* L10 NiCo, (110) surface plane, 3.4 Å thick: PBEsol+DMFT largest screened d-shell local moment in the paramagnetic phase 1.557 μ_B, largest unscreened (instantaneous) d-shell local moment 1.839 μ_B
* CuZr4As (P4/mcc, #124), Pd_Cu center, 1-in-4 replacement: GAM (remark: doubtful: it includes the strain energy of another functional's geometry) energy of substitution -0.84 eV
* MoW2N3 (P-6m2, #187): DFT-PBEsol (remark: without LO-TO splitting) highest-frequency Γ mode without LO–TO splitting 507 cm⁻¹
* Mg2SnSiN4 (P2221), neutral Si vacancy, 32-atom cell, from the pure elements: DFT-r2SCAN formation enthalpy 11.12 eV